DFT results

atomic F adsorbed on bare monoclinic HfO2(001), coverage of 0.95 nm⁻² by HSE06-D3//r2SCAN+rVV10 (remark: not checked against measurements; the surface is metastable, as it has a lower form; a bond of the surface opens) -> adsorption energy (negative if bound) -3.63 eV, adsorption energy with respect to 1/2 F2(g) -2.85 eV
gaseous Ru(NMe2), name: (dimethylamido)ruthenium by r2SCAN-D4//ωB97X-D3(BJ) (remark: not checked against measurements; not a one-electron transition, so may not be a spectrum's first strong band) -> ionisation energy (vertical) 6.72 eV
gaseous SeMe(OiPr) by PBE0-D3(BJ) -> Se-C bond distance, center to ligand 1.933 angstrom, Se-O bond distance, center to ligand 1.795 angstrom, intrinsic atomic orbital charge on the central Se 0.41 e, net Bader charge on the Se center 0.57 e
wurtzite AlN with Mg on 16.7% of the cation sites and Si on 16.7% of the cation sites, stress-free, one quasi-random Al32Mg8Si8N48 cell by PBEsol -> open-circuit LA velocity along c, v_L^D 10.40 km/s
the reaction CH3C(C)CH3* → CH3C(C)CH2* + H* on W(110) by rev-vdW-DF2 (remark: this method missed its lab check) -> activation barrier relative to the adsorbed reactant 0.48 eV
amorphous InGaZnO4 of low density (5.53 g/cm³), O atom (bonded to 1 Ga and 3 Zn; to 1 Ga and 2 Zn without the defect; 3.71 Å from the defect) at an O vacancy holding one H (charge -1; as H on metal; the missing O was bonded to 1 Ga and 2 Zn; nearest metals Ga at 1.6 Å, Zn at 2.4 Å, Zn at 2.8 Å, Zn at 3.3 Å and Ga at 3.3 Å) by r2SCAN (remark: not checked against measurements; a learned potential made the glass; metals trap two of the electrons, and in HSE06 such forms are almost never as stable as charge +1; without the cell's charged background, about 0.2 eV higher per unit of positive charge; with the core hole its sign may differ) -> initial-state oxygen 1s core-electron binding energy minus its mean value in the film without defects 0.14 eV, O 1s binding energy shift without final-state effects, relative to the same atom in the absence of the defect 0.49 eV
indium zinc oxide (amorphous, 5 In per 1 Zn), O atom (bonded to 4 In at 2.15 to 2.31 Å) (the lower in coupling of 2 such), pristine, quenched model 1 by LAK on r2SCAN geometries (remark: such values missed their lab check; a learned potential made the glass; the sign means little, as η is near 1) -> C_Q (e²qQ/h) of ¹⁷O 2.28 MHz
gas-phase dissociative electron attachment e⁻ + SbEt3 → SbEt2⁻ + C2H5 by PBE0-D3(BJ)//ωB97X-D3(BJ) (remark: not checked against measurements) -> thermochemical reaction threshold ΔE(0 K) 1.37 eV
amorphous In-Zn oxide (In:Zn = 1:3), Zn atom (neighbours O at 1.90, 1.95, 2.03 and 2.13 Å; nearest metal Zn at 2.71 Å; 2.55 Å from the defect) at interstitial H (charge +1; as a hydroxyl; nearest metals Zn at 2.5 Å, Zn at 2.5 Å, Zn at 2.6 Å, Zn at 2.6 Å and Zn at 2.6 Å) by HSE06 on r2SCAN geometries (remark: such values missed their lab check; a learned potential made the glass; includes a lasting rearrangement of the glass) -> zinc-67 quadrupolar coupling C_Q -28.1 MHz, quadrupolar asymmetry parameter η_Q 0.83
the gas-phase dissociation SiH3(SiMe3) → SiH3 + SiMe3 by r2SCAN-D4//ωB97X-D3(BJ) (remark: not checked against measurements) -> energy required to break the bond at T = 0 K 3.10 eV
CaNiN (P42/mmc), r2SCAN structure by r2SCAN + Boltzmann transport with a constant relaxation time (remark: this method missed its lab check on Hall coefficients for a constant mean free path; a component's sign depends on the scattering that is assumed; so anisotropic that a polycrystal's value can lie far from the mean; numerically unsure, as it hardly conducts in one direction) -> ordinary R_H (B ∥ a, B → 0, 295 K) 3.57 ×10⁻¹⁰ m³/C, ordinary part of the weak-field Hall coefficient at 295 K for H//c (R_H < 0 if electron-like) 0.132 ×10⁻¹⁰ m³/C, directionally averaged low-field Hall coefficient R_0 at T = 295 K 2.42 ×10⁻¹⁰ m³/C
dimerized Ge(100)-(2×1) slab with one Ge–OH and one Ge–H bond per dimer (all Ge–OH on the same side of the row), band of the C-H stretch of CH2 bonded to C and N (the higher in wavenumber of 2 such; one mode per cell) at the reacting site after the step O-H* + Hf(NEtMe)4 → O-Hf(NEtMe)3* + HNEtMe, lateral cell size 1.3 nm² by rev-vdW-DF2 (remark: not checked against measurements; the product may have lower forms) -> surface-normal component of the infrared intensity per cell 1.1 km/mol